Simulation summary

Crystal & System & Functional & Remark & Result \\
\hline
amorphous In-Ga-Zn-O (In:Ga:Zn = 2:1:2) & In atom (bonded to 4 O and 1 H; to 5 O without the defect; 1.89 Å from the defect) at an O vacancy holding one H (charge -1; as H on metal; the missing O was bonded to 3 In and 1 Ga; nearest metals Ga at 1.6 Å, In at 2.2 Å, In at 2.4 Å, In at 2.5 Å and Ga at 3.4 Å) & r2SCAN meta-GGA & not checked against measurements; a learned potential made the glass; the structure isn't a minimum in HSE06; it may ionize in a larger cell; metals trap two of the electrons, and in HSE06 such forms are almost never as stable as charge +1; without the cell's charged background, about 0.2 eV higher per unit of positive charge; with the core hole its sign may differ & initial-state In 1s core-level binding energy shift relative to the In average in the defect-free film 0.17 eV; initial-state ΔBE(In 1s) vs. the same atom without the defect -0.10 eV \\
Sn_W defect 5.1 Å beneath the Si-terminated surface of tetragonal WSi$_2$(112) & - & RPBE on rescaled rev-vdW-DF2 geometries & the same calculation in rev-vdW-DF2 missed its lab check on pure metals & substitutional energy of Sn at the W site (reference states: crystalline α-Sn and W) 4.54 eV \\
Sb in place of one Mo atom 4.0 Å below the stepped Mo(321) surface & - & RPBE on rescaled rev-vdW-DF2 geometries & the same calculation in rev-vdW-DF2 missed its lab check on pure metals & Sb-on-Mo defect formation energy E$_f$ (chemical potentials: gas-phase SbH$_3$ − 3/2 H$_2$ for Sb, elemental solid for Mo) -0.08 eV \\
the gas-phase dissociation W(tBu)Cl5 → W(tBu)Cl4 + Cl & - & B2GP-PLYP-D3(BJ)//ωB97X-D3(BJ) & not checked against measurements & bond dissociation energy (BDE) at 0 K 2.08 eV \\